Computed values

## clean TiN(100), reaction ZrCp(NMe2)3 → Zr(C5H5)(NMe2)2* + NMe2* (ZrCp(NMe2)3 = (cyclopentadienyl)tris(dimethylamido)zirconium) at a full inhibitor layer of butanethiol (bound by BuSH → C4H9S* + ½ H2; 5.6 per nm²), cell footprint 1.78 nm², gas pressure set to 10 Pa
transition-state theory on optB88-vdW//r2SCAN+rVV10 results
remark: not checked against measurements; a surface atom is drawn up, over an unknown barrier; from a constrained structure, not a true saddle; its electronic state is in doubt; the final products' energy is unknown; the inhibitors move aside, over an unknown barrier; the reference layer relaxed to a lower form; with estimated vibrations
base-10 logarithm of the per-site net rate in s⁻¹ at 150 °C, assuming no competing reactions: -71.8
base-10 logarithm of the per-site net rate in s⁻¹ at 250 °C, assuming no competing reactions: -59.4
base-10 logarithm of the per-site net rate in s⁻¹ at 350 °C, assuming no competing reactions: -51.0

## bare molybdenum(110), reaction Mo(CO)6 → Mo(CO)5* + CO* at a full inhibitor layer of bis(dimethylamino)dimethylsilane (bound by SiMe2(NMe2)2 → SiC6H17N2* + ½ H2; 2.0 per nm²), cell footprint 1.54 nm², gas pressure set to 10 Pa
transition-state theory on r2SCAN+rVV10 results
remark: not checked against measurements; from a constrained structure, not a true saddle; the inhibitors move aside, over an unknown barrier; the top may be a constrained point on the way into the layer; with estimated vibrations
base-10 logarithm of the per-site net rate in s⁻¹ at 150 °C, assuming no competing reactions: -5.9
base-10 logarithm of the per-site net rate in s⁻¹ at 250 °C, assuming no competing reactions: -5.4
base-10 logarithm of the per-site net rate in s⁻¹ at 350 °C, assuming no competing reactions: -5.0

## OH-terminated amorphous HfO2 (6.7 OH nm⁻²), reaction Hf(NEtMe)4 → HfC12H32N4(H)* (in which the surface's O-H bond parts, with what it took from the surface in brackets; Hf(NEtMe)4 = tetrakis(ethylmethylamido)hafnium), cell footprint 1.19 nm², gas pressure set to 10 Pa
transition-state theory on rev-vdW-DF2//r2SCAN+rVV10 results
remark: this method missed its lab check on sticking probabilities; crowded by its periodic images; includes a rearrangement of the surface; one patch of a glass that a learned potential made; the product can fall back, so it assumes a further step that takes 1 s; with estimated vibrations
base-10 logarithm of the per-site net rate in s⁻¹ at 150 °C, assuming no competing reactions: 4.1
base-10 logarithm of the per-site net rate in s⁻¹ at 250 °C, assuming no competing reactions: 3.6
base-10 logarithm of the per-site net rate in s⁻¹ at 350 °C, assuming no competing reactions: 0.3
base-10 logarithm of the per-site net rate in s⁻¹ at 450 °C, assuming no competing reactions: -2.3

## amorphous Al2O3 surface with an OH density of 7.2 nm⁻² and chemisorbed O-Co(CO)2* formed when CoCp(CO)2 reacts at O-H* and releases CpH, reaction Co(CO)2* + H2 → CoH(CO)2* + H* (with that H on an atom that held the fragment), cell footprint 1.11 nm², gas pressure set to 10 Pa
transition-state theory on optB88-vdW//r2SCAN+rVV10 results
remark: not checked against measurements; one patch of a glass that a learned potential made; the product can fall back, so it assumes a further step that takes 1 s; the slab has a lower form; with estimated vibrations
base-10 logarithm of the per-site net rate in s⁻¹ at 150 °C, assuming no competing reactions: -17.0
base-10 logarithm of the per-site net rate in s⁻¹ at 250 °C, assuming no competing reactions: -16.0
base-10 logarithm of the per-site net rate in s⁻¹ at 350 °C, assuming no competing reactions: -15.3
base-10 logarithm of the per-site net rate in s⁻¹ at 450 °C, assuming no competing reactions: -14.8

## methylated a-SiO2 slab modeling SiOCH, bearing 2.8 Si-CH3 groups and 1.4 OH groups per nm², reaction O-H* + AlHMe2 → O-AlHMe* + CH4 (AlHMe2 = hydridodimethylaluminium) at a full inhibitor layer of (dimethylamino)trimethylsilane (bound by SiMe3(NMe2) + H* → SiC3H9* + C2H7N; 0.7 per nm²), cell footprint 1.45 nm², gas pressure set to 10 Pa
transition-state theory on rev-vdW-DF2//r2SCAN+rVV10 results
remark: not checked against measurements; one patch of a glass that a learned potential made; the slab may have a lower form; with estimated vibrations
base-10 logarithm of the per-site net rate in s⁻¹ at 150 °C, assuming no competing reactions: -9.5
base-10 logarithm of the per-site net rate in s⁻¹ at 250 °C, assuming no competing reactions: -8.0
base-10 logarithm of the per-site net rate in s⁻¹ at 350 °C, assuming no competing reactions: -6.9

## Si(100)-(2×1):H with one H per dimer atom, reaction Si-H* + Hf(OiPr)4 → Si-OiPr* + HfH(OiPr)3 (Hf(OiPr)4 = tetraisopropoxohafnium), cell footprint 2.36 nm², gas pressure set to 10 Pa
transition-state theory on ωB97M-V//r2SCAN+rVV10 results
remark: r2SCAN+rVV10 missed its lab check on sticking probabilities
base-10 logarithm of the per-site net rate in s⁻¹ at 150 °C, assuming no competing reactions: -5.4
base-10 logarithm of the per-site net rate in s⁻¹ at 250 °C, assuming no competing reactions: -5.1
base-10 logarithm of the per-site net rate in s⁻¹ at 350 °C, assuming no competing reactions: -4.9
base-10 logarithm of the per-site net rate in s⁻¹ at 450 °C, assuming no competing reactions: -4.7

## bare tungsten(110), reaction HfCl4 → HfCl3* + Cl* at a full inhibitor layer of aniline (bound by aniline → C6H6N* + ½ H2; 2.7 per nm²), cell footprint 1.48 nm², gas pressure set to 10 Pa
transition-state theory on r2SCAN+rVV10 results
remark: not checked against measurements; from a constrained structure, not a true saddle; the product can fall back, so it assumes a further step that takes 1 s; the top may be a constrained point on the way into the layer; with estimated vibrations
base-10 logarithm of the per-site net rate in s⁻¹ at 150 °C, assuming no competing reactions: 0.8
base-10 logarithm of the per-site net rate in s⁻¹ at 250 °C, assuming no competing reactions: -2.1
base-10 logarithm of the per-site net rate in s⁻¹ at 350 °C, assuming no competing reactions: -3.9

## AlN(0001), with NH2 on three in four of the top Al atoms and NH3 on the rest, carrying the product of Mo(cht)(CO)3 → Mo(cht)(CO)2* + CO, reaction Mo(cht)(CO)2* + H2 → Mo(cht)(CO)(H2)* + CO, cell footprint 1.00 nm², gas pressure set to 10 Pa
transition-state theory on rev-vdW-DF2//r2SCAN+rVV10 results
remark: not checked against measurements; the ligand could probably leave far faster unaided; the polar slab has an unscreened field; with estimated vibrations
base-10 logarithm of the per-site net rate in s⁻¹ at 150 °C, assuming no competing reactions: -20.2
base-10 logarithm of the per-site net rate in s⁻¹ at 250 °C, assuming no competing reactions: -15.7
base-10 logarithm of the per-site net rate in s⁻¹ at 350 °C, assuming no competing reactions: -12.6
base-10 logarithm of the per-site net rate in s⁻¹ at 450 °C, assuming no competing reactions: -10.3

## hexagonal-phase La2O3(0001) hydroxylated to 10.0 OH groups/nm², reaction O-H* + HfCp(NMe2)3 → O-Hf(NMe2)3* + CpH (HfCp(NMe2)3 = (cyclopentadienyl)tris(dimethylamido)hafnium), cell footprint 1.20 nm², gas pressure set to 10 Pa
transition-state theory on HSE06-D3(BJ)//r2SCAN+rVV10 results
remark: r2SCAN+rVV10 missed its lab check on sticking probabilities; a lower path may exist; includes a rearrangement of the surface; other bonds change too; the slab has a lower form; the surface has many forms, and lower ones may exist; with estimated vibrations
base-10 logarithm of the per-site net rate in s⁻¹ at 150 °C, assuming no competing reactions: 3.9
base-10 logarithm of the per-site net rate in s⁻¹ at 250 °C, assuming no competing reactions: 2.4
base-10 logarithm of the per-site net rate in s⁻¹ at 350 °C, assuming no competing reactions: 1.2
base-10 logarithm of the per-site net rate in s⁻¹ at 450 °C, assuming no competing reactions: 0.2

## amorphous TiO2 with 4.1 OH per nm², reaction Mo(C6H6)2 → Mo(C6H6)* + C6H6, 1.46 nm² cell, gas at 10 Pa
transition-state theory on rev-vdW-DF2//r2SCAN+rVV10 results
remark: this method missed its lab check on sticking probabilities; a lower path may exist; a spin crossing wasn't calculated; a structure isn't fully relaxed; an electron probably moves on adsorption; its electronic state is in doubt; one patch of a glass that a learned potential made; the adsorbed molecule is an ion; the saddle covers only part of the step; the saddle may be that of another motion
base-10 logarithm of the per-site net rate in s⁻¹ at 150 °C, assuming no competing reactions: -2.4
base-10 logarithm of the per-site net rate in s⁻¹ at 250 °C, assuming no competing reactions: -1.5
base-10 logarithm of the per-site net rate in s⁻¹ at 350 °C, assuming no competing reactions: -1.2
base-10 logarithm of the per-site net rate in s⁻¹ at 450 °C, assuming no competing reactions: -0.9

## clean distorted cubic-phase TaN(100), reaction Ru(chd)(CO)3 → RuC9H8O3* (in which its C bonds to the surface's N; Ru(chd)(CO)3 = tricarbonyl(1,3-cyclohexadiene)ruthenium), cell footprint 1.54 nm², gas pressure set to 10 Pa
transition-state theory on optB88-vdW//r2SCAN+rVV10 results
remark: r2SCAN+rVV10 missed its lab check on sticking probabilities; a structure isn't fully relaxed; its electronic state is in doubt; the ideal slab's distortion is peculiar to this cell; the product can fall back, so it assumes a further step that takes 1 s; with estimated vibrations
base-10 logarithm of the per-site net rate in s⁻¹ at 150 °C, assuming no competing reactions: -3.2
base-10 logarithm of the per-site net rate in s⁻¹ at 250 °C, assuming no competing reactions: -2.2
base-10 logarithm of the per-site net rate in s⁻¹ at 350 °C, assuming no competing reactions: -1.5
base-10 logarithm of the per-site net rate in s⁻¹ at 450 °C, assuming no competing reactions: -1.0

## bare copper(111), reaction [C2H5S]* + Ru(EtCp)2 → EtCp* + [C2H5S]Ru(EtCp) (Ru(EtCp)2 = bis(ethylcyclopentadienyl)ruthenium) at a full inhibitor layer of ethanethiol (bound by EtSH → C2H5S* + ½ H2; 6.1 per nm²), cell footprint 1.48 nm², gas pressure set to 10 Pa
transition-state theory on rev-vdW-DF2//r2SCAN+rVV10 results
remark: not checked against measurements; a higher saddle may lie on the way; a surface atom is drawn up, over an unknown barrier; an inhibitor lifts off the surface, over an unknown barrier; from a constrained structure, not a true saddle; with estimated vibrations
base-10 logarithm of the per-site net rate in s⁻¹ at 150 °C, assuming no competing reactions: -42.3
base-10 logarithm of the per-site net rate in s⁻¹ at 250 °C, assuming no competing reactions: -33.9
base-10 logarithm of the per-site net rate in s⁻¹ at 350 °C, assuming no competing reactions: -28.4

## a-Si3N4 slab terminated by NH2 (4.3 nm⁻²) and NH (4.3 nm⁻²), reaction N-H* + Hf(NMe2)4 → N-Hf(NMe2)3* + HNMe2 (Hf(NMe2)4 = tetrakis(dimethylamido)hafnium) at a full inhibitor layer of 1,2-ethanedithiol (bound by ethanedithiol + NH2* → C2H5S2* + NH3; 3.4 per nm²), cell footprint 1.16 nm², gas pressure set to 10 Pa
transition-state theory on optB88-vdW//r2SCAN+rVV10 results
remark: not checked against measurements; an unconfirmed saddle; its edge-sharing tetrahedra may be unusually reactive; one patch of a glass that a learned potential made; the reference layer relaxed to a lower form; the separated products may be too high; the slab has a lower form; with estimated vibrations
base-10 logarithm of the per-site net rate in s⁻¹ at 150 °C, assuming no competing reactions: -19.6
base-10 logarithm of the per-site net rate in s⁻¹ at 250 °C, assuming no competing reactions: -17.1
base-10 logarithm of the per-site net rate in s⁻¹ at 350 °C, assuming no competing reactions: -15.4

## Mo native oxide, modeled as a-MoO3 with 4.1 OH/nm², reaction Ru(tmm)(CO)3 → Ru(tmm)(CO)2* + CO (Ru(tmm)(CO)3 = tricarbonyl(trimethylenemethane)ruthenium) at a full inhibitor layer of butanethiol (bound by BuSH + OH* → C4H9S* + H2O; 4.1 per nm²), less one molecule per cell,, cell footprint 1.46 nm², gas pressure set to 10 Pa
transition-state theory on rev-vdW-DF2//r2SCAN+rVV10 results
remark: not checked against measurements; from a constrained structure, not a true saddle; one patch of a glass that a learned potential made; with estimated vibrations
base-10 logarithm of the per-site net rate in s⁻¹ at 150 °C, assuming no competing reactions: -19.2
base-10 logarithm of the per-site net rate in s⁻¹ at 250 °C, assuming no competing reactions: -15.5
base-10 logarithm of the per-site net rate in s⁻¹ at 350 °C, assuming no competing reactions: -12.9

## bare cobalt(0001), reaction Ru(EtCp)2 → C14H17Ru* + H* (by C-H scission; Ru(EtCp)2 = bis(ethylcyclopentadienyl)ruthenium) at a full inhibitor layer of butylphosphonic acid (bound by BuPO3H2 → PC4H10O3* + ½ H2; 5.4 per nm²), cell footprint 1.47 nm², gas pressure set to 10 Pa
transition-state theory on rev-vdW-DF2//r2SCAN+rVV10 results
remark: not checked against measurements; a structure isn't fully relaxed; a surface atom is drawn up, over an unknown barrier; from a constrained structure, not a true saddle; the final products' energy is unknown; the inhibitors move aside, over an unknown barrier; with estimated vibrations
base-10 logarithm of the per-site net rate in s⁻¹ at 150 °C, assuming no competing reactions: -65.6
base-10 logarithm of the per-site net rate in s⁻¹ at 250 °C, assuming no competing reactions: -53.3
base-10 logarithm of the per-site net rate in s⁻¹ at 350 °C, assuming no competing reactions: -44.9

## OH-terminated disordered RuO2 layer on Ru(0001) at 3.8 OH/nm², modelling native ruthenium oxide, reaction O-H* + Ru(EtCp)2 → O-Ru(EtCp)* + EtCpH (Ru(EtCp)2 = bis(ethylcyclopentadienyl)ruthenium) at a full inhibitor layer of bis(dimethylamino)dimethylsilane (bound by SiMe2(NMe2)2 + H* → SiC4H12N* + C2H7N; 1.9 per nm²), cell footprint 1.57 nm², gas pressure set to 10 Pa
transition-state theory on optB88-vdW//r2SCAN+rVV10 results
remark: not checked against measurements; a spectator ligand has slipped on or left its metal; its electronic state is in doubt; one patch of a glass that a learned potential made; with estimated vibrations
base-10 logarithm of the per-site net rate in s⁻¹ at 150 °C, assuming no competing reactions: -21.2
base-10 logarithm of the per-site net rate in s⁻¹ at 250 °C, assuming no competing reactions: -17.4
base-10 logarithm of the per-site net rate in s⁻¹ at 350 °C, assuming no competing reactions: -14.8

## Cu2O(100), 5.6 bridging OH per nm², as native-oxide model for Cu, with O-MoO2Br* from MoO2Br2 + O-H* → O-MoO2Br* + HBr, reaction MoO2Br* + H2 → MoHOBr(OH)*, cell footprint 1.43 nm², gas pressure set to 10 Pa
transition-state theory on HSE06-D3(BJ)//r2SCAN+rVV10 results
remark: not checked against measurements; a lower path may exist; its electronic state is in doubt; the path was followed in a higher electronic state; the product can fall back, so it assumes a further step that takes 1 s; with estimated vibrations
base-10 logarithm of the per-site net rate in s⁻¹ at 150 °C, assuming no competing reactions: -16.7
base-10 logarithm of the per-site net rate in s⁻¹ at 250 °C, assuming no competing reactions: -15.7
base-10 logarithm of the per-site net rate in s⁻¹ at 350 °C, assuming no competing reactions: -15.0
base-10 logarithm of the per-site net rate in s⁻¹ at 450 °C, assuming no competing reactions: -14.5

## bare β-Mo2N(001), reaction SiMe3(NMe2) → C5H14NSi* + H* (by C-H scission, on the surface's metal atoms; SiMe3(NMe2) = (dimethylamino)trimethylsilane), 1.44 nm² cell, gas at 10 Pa
transition-state theory on r2SCAN+rVV10 results
remark: this method missed its lab check on sticking probabilities; assumes that the H is carried off; r2SCAN+rVV10's magnetism here may be an artefact; the slab has a lower form
base-10 logarithm of the per-site net rate in s⁻¹ at 150 °C, assuming no competing reactions: 4.4
base-10 logarithm of the per-site net rate in s⁻¹ at 250 °C, assuming no competing reactions: 4.3
base-10 logarithm of the per-site net rate in s⁻¹ at 350 °C, assuming no competing reactions: 4.3
base-10 logarithm of the per-site net rate in s⁻¹ at 450 °C, assuming no competing reactions: 4.1

## bare ruthenium(0001), reaction Ru(tmm)(CO)3 → Ru(tmm)(CO)2* + CO* (Ru(tmm)(CO)3 = tricarbonyl(trimethylenemethane)ruthenium) at a full inhibitor layer of benzenethiol (bound by PhSH → C6H5S* + ½ H2; 1.9 per nm²), less one molecule per cell,, cell footprint 1.57 nm², gas pressure set to 10 Pa
transition-state theory on rev-vdW-DF2//r2SCAN+rVV10 results
remark: not checked against measurements; an unconfirmed saddle; the inhibitors move aside, over an unknown barrier; the product can fall back, so it assumes a further step that takes 1 s; with estimated vibrations
base-10 logarithm of the per-site net rate in s⁻¹ at 150 °C, assuming no competing reactions: 2.6
base-10 logarithm of the per-site net rate in s⁻¹ at 250 °C, assuming no competing reactions: 2.1
base-10 logarithm of the per-site net rate in s⁻¹ at 350 °C, assuming no competing reactions: 1.8

## bare TiSi2(001) in the C54 phase, reaction C5H13O2Si* + H2O → C5H14O2Si + OH* at a full inhibitor layer of trimethoxy(propyl)silane (bound by Si(nPr)(OMe)3 → SiC5H13O2* + CH3O*; 1.3 per nm²), cell footprint 1.57 nm², gas pressure set to 10 Pa
transition-state theory on r2SCAN+rVV10 results
remark: this method missed its lab check on layers' densities and losses; the slab has a lower form
base-10 logarithm of the per-site net rate in s⁻¹ at 150 °C, assuming no competing reactions: 3.3
base-10 logarithm of the per-site net rate in s⁻¹ at 250 °C, assuming no competing reactions: 3.2
base-10 logarithm of the per-site net rate in s⁻¹ at 350 °C, assuming no competing reactions: 2.9
base-10 logarithm of the per-site net rate in s⁻¹ at 450 °C, assuming no competing reactions: 2.7

## (2×1)-reconstructed Si0.5Ge0.5(100) with each dimer atom capped by one H, reaction Ge-H* + Si3H8 → Ge-SiH3* + SiH3(SiH3), cell footprint 1.22 nm², gas pressure set to 10 Pa
transition-state theory on optB88-vdW//r2SCAN+rVV10 results
remark: r2SCAN+rVV10 missed its lab check on sticking probabilities; one random arrangement of the alloy; with estimated vibrations
base-10 logarithm of the per-site net rate in s⁻¹ at 150 °C, assuming no competing reactions: -19.6
base-10 logarithm of the per-site net rate in s⁻¹ at 250 °C, assuming no competing reactions: -16.1
base-10 logarithm of the per-site net rate in s⁻¹ at 350 °C, assuming no competing reactions: -13.6
base-10 logarithm of the per-site net rate in s⁻¹ at 450 °C, assuming no competing reactions: -11.8